{"compound": "Ru2O5", "space_group": "C2/c", "method": "r²SCAN", "K/μ": 1.75, "vl [km/s]": 6.88, "transverse sound velocity [km/s]": 3.92, "average elastic wave velocity vm [km/s]": 4.36, "T_Debye [K]": 591, "κ_min [W/m-K]": 1.7}
{"compound": "LuMg2MnH8", "space_group": "P-3m1", "method": "r²SCAN", "Mn–H nearest-neighbor distance [Å]": 1.61, "Mg–H nearest-neighbor distance [Å]": 1.94, "Lu–H nearest-neighbor distance [Å]": 2.26}